Simulation summary

[r²SCAN+SOC] monoclinic WMo8Pt3 (P2/m), neutral Mo vacancy defect (site 1 of 5), supercell of 24 atoms: density of electronic states g(E) within roughly 0.4 eV on either side of the Fermi level = 0.850 states/eV per atom
[PET-OMat-S (machine-learned potential)] rhombohedral Pb5STe4 (R-3m): formation energy from the elements = -0.43 eV atom⁻¹